Calculated properties

Calculations on KSbS<sub>2</sub> (C2/c) with BSE on r2SCAN yield a linear dichroism at the S 1s absorption edge of 0.19 Mb and an E<sub>CBM</sub> − E<sub>peak</sub> for the first S K-edge XANES peak (BSE) of 0.7 eV. Calculations on AgCuAl<sub>2</sub>S<sub>4</sub> (I-4) with BSE on r2SCAN yield a linear dichroism at the S 1s absorption edge of 0.05 Mb and an E<sub>CBM</sub> − E<sub>peak</sub> for the first S K-edge XANES peak (BSE) of -0.7 eV. Calculations on RbBS<sub>2</sub> (R-3c) with BSE on r2SCAN yield a linear dichroism at the S 1s absorption edge of 0.34 Mb and an E<sub>CBM</sub> − E<sub>peak</sub> for the first S K-edge XANES peak (BSE) of 2.5 eV. With BSE on r2SCAN, we obtain for Bi<sub>4</sub>SnS<sub>7</sub> (P-3m1) a linear dichroism at the S 1s absorption edge of 0.22 Mb and an E<sub>CBM</sub> − E<sub>peak</sub> for the first S K-edge XANES peak (BSE) of -0.9 eV. With BSE on r2SCAN, we obtain for AsSeS (C2/m) a linear dichroism at the S 1s absorption edge of 0.41 Mb and an E<sub>CBM</sub> − E<sub>peak</sub> for the first S K-edge XANES peak (BSE) of -0.8 eV. With BSE on r2SCAN, we obtain for BaPdS<sub>2</sub> (Cmcm) a linear dichroism at the S 1s absorption edge of 0.23 Mb and an E<sub>CBM</sub> − E<sub>peak</sub> for the first S K-edge XANES peak (BSE) of 0.3 eV. With BSE on r2SCAN, we obtain for Li<sub>2</sub>SiOS<sub>2</sub> (Cmc2<sub>1</sub>) a linear dichroism at the S 1s absorption edge of 0.25 Mb and an E<sub>CBM</sub> − E<sub>peak</sub> for the first S K-edge XANES peak (BSE) of 1.8 eV. Calculations on Cu3TaSe3S (R3m) with BSE on r2SCAN yield a linear dichroism at the S 1s absorption edge of 0.28 Mb and an E<sub>CBM</sub> − E<sub>peak</sub> for the first S K-edge XANES peak (BSE) of 0.9 eV. Calculations on HgZn<sub>2</sub>S<sub>3</sub> (Cmc2<sub>1</sub>) with BSE on r2SCAN yield a linear dichroism at the S 1s absorption edge of 0.16 Mb and an E<sub>CBM</sub> − E<sub>peak</sub> for the first S K-edge XANES peak (BSE) of -0.2 eV. With BSE on r2SCAN, we obtain for BiCdS<sub>2</sub>Cl (Pnma) a linear dichroism at the S 1s absorption edge of 0.40 Mb and an E<sub>CBM</sub> − E<sub>peak</sub> for the first S K-edge XANES peak (BSE) of 0.1 eV. With BSE on r2SCAN, we obtain for Bi<sub>2</sub>Ge<sub>2</sub>S<sub>5</sub> (P-3m1) a linear dichroism at the S 1s absorption edge of 0.16 Mb and an E<sub>CBM</sub> − E<sub>peak</sub> for the first S K-edge XANES peak (BSE) of -0.7 eV. With BSE on r2SCAN, we obtain for BaS<sub>2</sub> (C2/c) a linear dichroism at the S 1s absorption edge of 0.72 Mb and an E<sub>CBM</sub> − E<sub>peak</sub> for the first S K-edge XANES peak (BSE) of 2.1 eV. Calculations on SrS<sub>2</sub> (I4/mcm) with BSE on r2SCAN yield a linear dichroism at the S 1s absorption edge of 0.51 Mb and an E<sub>CBM</sub> − E<sub>peak</sub> for the first S K-edge XANES peak (BSE) of 2.4 eV. Calculations on Tl<sub>3</sub>NbS<sub>4</sub> (I-43m) with BSE on r2SCAN yield a linear dichroism at the S 1s absorption edge of 0.00 Mb and an E<sub>CBM</sub> − E<sub>peak</sub> for the first S K-edge XANES peak (BSE) of 0.9 eV. With BSE on r2SCAN, we obtain for ordered W<sub>0.75</sub>Mo<sub>0.25</sub>S<sub>2</sub> (P-6m2) a linear dichroism at the S 1s absorption edge of 0.36 Mb and an E<sub>CBM</sub> − E<sub>peak</sub> for the first S K-edge XANES peak (BSE) of 0.0 eV. Calculations on CuInTeS (I212121) with BSE on r2SCAN yield a linear dichroism at the S 1s absorption edge of 0.09 Mb and an E<sub>CBM</sub> − E<sub>peak</sub> for the first S K-edge XANES peak (BSE) of -0.8 eV. Calculations on Ag<sub>2</sub>In<sub>2</sub>GeS<sub>6</sub> (Cc) with BSE on r2SCAN yield a linear dichroism at the S 1s absorption edge of 0.39 Mb and an E<sub>CBM</sub> − E<sub>peak</sub> for the first S K-edge XANES peak (BSE) of -0.1 eV. With BSE on r2SCAN, we obtain for Li<sub>2</sub>GaBS<sub>4</sub> (I-4) a linear dichroism at the S 1s absorption edge of 0.07 Mb and an E<sub>CBM</sub> − E<sub>peak</sub> for the first S K-edge XANES peak (BSE) of 1.0 eV. Calculations on CdGaAsS (R3m) with BSE on r2SCAN yield a linear dichroism at the S 1s absorption edge of 0.08 Mb and an E<sub>CBM</sub> − E<sub>peak</sub> for the first S K-edge XANES peak (BSE) of -3.2 eV. With BSE on r2SCAN, we obtain for BaSO<sub>4</sub> (Pnma) a linear dichroism at the S 1s absorption edge of 0.70 Mb and an E<sub>CBM</sub> − E<sub>peak</sub> for the first S K-edge XANES peak (BSE) of 2.6 eV. Calculations on Bi<sub>3</sub>AsS<sub>3</sub> (P2<sub>1</sub>/m) with BSE on r2SCAN yield a linear dichroism at the S 1s absorption edge of 0.20 Mb and an E<sub>CBM</sub> − E<sub>peak</sub> for the first S K-edge XANES peak (BSE) of -1.7 eV. Calculations on rock-salt CaS (Fm-3m) with BSE on r2SCAN yield a linear dichroism at the S 1s absorption edge of 0.00 Mb and an E<sub>CBM</sub> − E<sub>peak</sub> for the first S K-edge XANES peak (BSE) of -3.0 eV. Calculations on Cu<sub>2</sub>In<sub>2</sub>SeS<sub>3</sub> (C2) with BSE on r2SCAN yield a linear dichroism at the S 1s absorption edge of 0.10 Mb and an E<sub>CBM</sub> − E<sub>peak</sub> for the first S K-edge XANES peak (BSE) of -0.9 eV. Calculations on Sr(SH)I (P6<sub>3</sub>mc) with BSE on r2SCAN yield a linear dichroism at the S 1s absorption edge of 0.45 Mb and an E<sub>CBM</sub> − E<sub>peak</sub> for the first S K-edge XANES peak (BSE) of 2.4 eV.